1. cubic Y2O3 in No. 206, (Si_Y–V_O) defect complex, charge +2, spin 1/2, on the Y site with 6 O at a mean 2.28 Å, about C1 symmetry, nucleus: Y with 5 O at 2.19 to 2.46 Å, with the most spin: r2SCAN on HSE06 geometries (remark: hardly checked against measurements for such a metal; the orbital term is left out, and may be large; the isotropic part lacks core polarization) isotropic ⁸⁹Y hyperfine coupling a -88.3 MHz, axial ⁸⁹Y hyperfine coupling b (A∥ = a + 2b) -6.69 MHz